Simulation summary

Q: What does GGA-PBE give for Hg3PbSe2Te2 [R3m]?
A: The N(E) within ~0.2 eV of E_F is 0.385 states/eV per atom.

Task: estimate the GGA-PBE result for VTiTa2C4 [C2/m] (+2% [010] uniaxial strain).
Answer: N(E) within ~0.2 eV of E_F 0.413 states/eV per atom